Calculations on the reaction Sr-O + H2O → Sr-OH + H-O of one molecule with one Sr-O bond in glassy SrTiO3 (at one 2.65 Å bond picked as typical, with the attacked Sr bonded to 7 O, and the leaving O to 1 Ti and 3 Sr at angles of 101°, 116° and 125° to the bond, at the transition state) with r2SCAN+rVV10 (remark: a learned potential made the glass; other bonds change too; a higher saddle may lie on the way) yield a leaving-group distance d(Sr–O_lg) at the attacked Sr of 4.24 Å, a Sr–O_mol distance at the attacked Sr of 2.45 Å, a distance between the O of the molecule and the transferred H of 1.22 Å and a r(leaving O···transferred H) of 1.17 Å.